Calculated properties

Compound & Symmetry & measured & Functional & Remark & Heat of formation [eV per atom] \\
\hline
rhombohedral Ag$_5$NiF$_8$ (silver nickel fluoride) & R$\bar{3}$m, #166 & - & PBE+U & - & -1.48 \\
orthorhombic ordered Hf$_{0.5}$Ti$_{0.5}$CuGe & Cmmm, #65 & - & PBEsol & - & -0.53 \\
hexagonal BeSc$_2$P$_2$Se & P$\bar{6}$m2, #187 & - & PET-OMat-S (machine-learned potential) & - & -0.91 \\
monoclinic Mg$_2$CuGeO$_4$ & Cm, #8 & - & LDA & doubtful: it includes the strain energy of another functional's geometry & -1.94 \\
rhombohedral Sn$_4$CdSTe$_4$ & R3m, #160 & - & SevenNet-0 (machine-learned potential) & - & -0.33 \\
orthorhombic InB$_5$N$_3$P$_3$ & Amm2, #38 & - & PBEsol+D3 & doubtful: it includes the strain energy of another functional's geometry & 0.11 \\
orthorhombic HgIn$_2$Te$_4$ (mercury indium telluride) & Ama2, #40 & - & r2SCAN & - & -0.40 \\
RhCoPtAl3 & P4mm & - & PET-OMat-S (machine-learned potential) & - & -0.86 \\
monoclinic Al$_2$GaP$_2$As & Cm, #8 & - & PET-OMat-S (machine-learned potential) & - & -0.50 \\
monoclinic ordered Mg$_{0.5}$Zn$_{0.5}$SnO$_3$ & Cm, #8 & - & MACE-MPA-0+D3(BJ) (machine-learned potential) & - & -2.00 \\
Ga2AlN3 & I-4m2 & - & PBEsol & - & -0.82 \\
rhombohedral ordered Mg$_{0.5}$Hg$_{0.5}$Se$_{0.5}$Te$_{0.5}$ & R3m, #160 & - & PBE & - & -0.63 \\
spinel germanium(IV) nitride & - & Ge3N4 (phase not stated): formation enthalpy = -15.1 kcal/mol (298 K) & PBE & doubtful: it includes the strain energy of another functional's geometry & 0.08 \\
tetragonal K$_3$NbO$_8$ (potassium niobium oxide) & I$\bar{4}$2m, #121 & - & vdW-DF-cx & - & -1.67 \\
hexagonal BaTaS$_3$ (barium tantalum sulfide) & P6$_3$/mmc, #194 & - & PBEsol & - & -1.58 \\
rhombohedral AgF$_2$H & R$\bar{3}$m, #166 & - & revTPSS & - & -1.11 \\